Compound  Case  Theory  Remark  O 1s XPS binding energy shift (initial-state approximation) referenced to the mean of all O sites in the defect-free film [eV]  Initial-state oxygen 1s core-electron binding energy minus that of the same atom without the defect [eV]
a-Ga-Zn-O (cation ratio Ga:Zn = 2:1)  O atom (neighbours Ga at 1.83 Å (which has 4 O), Ga at 1.84 Å (4 O), Zn at 1.94 Å (4 O); 2.24 Å from the defect) at an O vacancy holding one H (charge +1; as H on metal; the missing O was bonded to 2 Ga and 1 Zn; nearest metals Ga at 1.6 Å, Zn at 2.4 Å, Ga at 2.4 Å, Ga at 3.1 Å and Ga at 3.1 Å)  r²SCAN  not checked against measurements; a learned potential made the glass; without the cell's charged background, about 0.2 eV higher per unit of positive charge; with the core hole its sign may differ  0.31  0.46